Simulation summary

Task: estimate the HISS result for a C dangling bond (backed by three Si, a C adatom over a second-layer C) with added H near the interface of SiO2 on the polar faces of 4H-SiC (0.4 Å into the amorphous SiO2 from interface 1, the Si face (0001) of 4H-SiC against SiO2) (remark: one site in one model; a lower structure may be missing; the same calculation in HSE06 missed its lab check).
Answer: defect passivation energy (products minus reactants) for a molecular H2 reservoir, with EF midway between the VBM and CBM of 4H-SiC -1.42 eV

Task: estimate the hybrid DFT (HSE06) result for Sn on In's site with added H near the interface of amorphous HfO2 on amorphous In2O3 (0.3 Å into the amorphous In2O3 from interface 1) (remark: one site in one model; its depth differs with its charge; not checked against measurements).
Answer: passivation reaction energy referenced to H2 molecules, with the Fermi level at mid-gap of amorphous In2O3 (negative = exothermic) -2.11 eV

Task: estimate the HISS result for the oxygen dangling bond (two hafnium neighbors) with added hydrogen close to the interface of amorphous HfO2 on single-layer WSe2 (in the amorphous HfO2, 1.5 Å away from interface 1) (remark: one site in one model; a lower structure may be missing; not checked against measurements).
Answer: passivation reaction energy (negative if exothermic) exchanging atoms with H2 molecules (Fermi level at mid-gap of monolayer WSe2) -0.88 eV

Task: estimate the hybrid DFT (HSE06) result for B substituting for Si together with added H near the amorphous SiO2/amorphous InGaZnO4 interface (structural model 2) (in the amorphous SiO2, 3.0 Å away from interface 1) (remark: one site in one model; includes a wider rearrangement of the stack; not checked against measurements).
Answer: passivation reaction energy referenced to H2 molecules, with the Fermi level at mid-gap of amorphous InGaZnO4 (negative = exothermic) -2.76 eV

Task: estimate the HISS result for V_O–2H complex near the interface of a-HfO2 on a-InGa3Zn2O8 (in the amorphous InGa3Zn2O8, 1.4 Å away from interface 1) (remark: one site in one model; includes a wider rearrangement of the stack; a lower structure may be missing; the passivant doesn't stay bonded at the defect; not checked against measurements).
Answer: passivation reaction energy referenced to H2 molecules, with the Fermi level at mid-gap of amorphous InGa3Zn2O8 (negative = exothermic) -5.08 eV

Q: What does HISS give for O-deficient site (V_O) with added H close to the a-Al2O3/a-InGaZnO4 interface (in the amorphous Al2O3, 0.6 Å away from interface 1) (remark: one site in one model; a lower structure may be missing; the passivant doesn't stay bonded at the defect; its depth differs with its charge; not checked against measurements)?
A: The passivation reaction energy referenced to H2 molecules, with the Fermi level at mid-gap of amorphous InGaZnO4 (negative = exothermic) is -1.90 eV.

Q: What does DFT (r2SCAN) give for an N dangling bond (backed by two Si) with added H near the interface of SiO2 on Si3N4 (model 2) (in the amorphous Si3N4, 0.9 Å away from interface 2) (remark: one site in one model; a lower structure may be missing; not checked against measurements)?
A: The passivation reaction energy referenced to H2 molecules, with the Fermi level at mid-gap of amorphous Si3N4 (negative = exothermic) is -1.17 eV.

Task: estimate the HISS result for O-deficient site (V_O) with added H close to the a-Al2O3/a-InGa3Zn2O8 interface (in the amorphous Al2O3, 5.2 Å away from interface 1) (remark: one site in one model; a lower structure may be missing; the passivant doesn't stay bonded at the defect; not checked against measurements).
Answer: passivation reaction energy referenced to H2 molecules, with the Fermi level at mid-gap of amorphous InGa3Zn2O8 (negative = exothermic) -1.77 eV

Task: estimate the DFT (r2SCAN) result for O-deficient site (V_O) with added H close to the a-HfO2/a-In3GaZn2O8 interface (in the amorphous HfO2, 0.0 Å away from interface 2) (remark: one site in one model; includes a wider rearrangement of the stack; a lower structure may be missing; the passivant doesn't stay bonded at the defect; not checked against measurements).
Answer: passivation reaction energy referenced to H2 molecules, with the Fermi level at mid-gap of amorphous In3GaZn2O8 (negative = exothermic) -1.58 eV

Task: estimate the HISS result for V_O–2H complex near the interface of a-Al2O3 on a-InGaZn4O7 (in the amorphous Al2O3, 0.2 Å away from interface 1) (remark: one site in one model; a nearby site is lower; a lower state of another sort isn't counted; a lower structure may be missing; the passivant doesn't stay bonded at the defect; not checked against measurements).
Answer: passivation reaction energy referenced to H2 molecules, with the Fermi level at mid-gap of amorphous InGaZn4O7 (negative = exothermic) -1.72 eV

Q: What does HISS give for an O vacancy with added H near the interface of amorphous Al2O3 on β-Ga2O3(-201) (1.1 Å into the amorphous Al2O3 from interface 1) (remark: one site in one model; a lower structure may be missing; the passivant doesn't stay bonded at the defect; a nearby site is lower; a lower state of another sort isn't counted; not checked against measurements)?
A: The passivation reaction energy (negative if exothermic) exchanging atoms with H2 molecules (Fermi level at mid-gap of β-Ga2O3) is -1.22 eV.

Q: What does hybrid DFT (HSE06) give for In on Si's site with added H near the interface of HfO2/SiO2 on Si0.75Ge0.25(001) strained to Si (Si0.75Ge0.25 side, 3.0 Å from interface 1, i.e. the upper (001) face of Si0.75Ge0.25 meeting SiO2) (remark: one site in one model; not checked against measurements)?
A: The ΔE(passivation) with H2 molecules as the source or sink of atoms, for εF at midgap in Si0.75Ge0.25 (negative values exothermic) is 0.41 eV.

Task: estimate the DFT (r2SCAN) result for a Ga dangling bond (backed by two As and one O) with added H near the interface of Al2O3 on cation-terminated In0.5Ga0.5As(001) (in In0.5Ga0.5As, 0.3 Å from the lower cation-terminated In0.5Ga0.5As(001)/Al2O3 interface (no. 2)) (remark: one site in one model; a lower structure may be missing; not checked against measurements).
Answer: ΔE(passivation) with H2 molecules as the source or sink of atoms, for εF at midgap in In0.5Ga0.5As (negative values exothermic) 0.08 eV

Task: estimate the HISS result for a Si dangling bond (backed by three Si) with added H near the interface of nitrided SiO2 on Si(001) (1.4 Å deep in Si, measured from interface 1) (remark: one site in one model; a lower structure may be missing; the same calculation in HSE06 missed its lab check).
Answer: ΔE_pass (molecular H2 reference, EF at Si midgap, negative if exothermic) -1.26 eV

Q: What does DFT (r2SCAN) give for the complex of H with a Ge dangling bond (three Ge neighbors) in the vicinity of the Ge(001)/Al2O3 interface (depth 0.3 Å in the Ge, upper (001) face against Al2O3, interface 1) (remark: one site in one model; includes a wider rearrangement of the stack; a lower structure may be missing; not checked against measurements)?
A: The ΔE_pass (molecular H2 reference, EF at Ge midgap, negative if exothermic) is 0.61 eV.

Q: What does hybrid DFT (HSE06) give for nitrogen substituting for silicon with added hydrogen close to the interface between Al2O3 and Si(001) (depth 3.5 Å in the Si, upper (001) face against Al2O3, interface 1) (remark: one site in one model; the passivant doesn't stay bonded at the defect; not checked against measurements)?
A: The ΔE_pass (molecular H2 reference, EF at Si midgap, negative if exothermic) is -0.80 eV.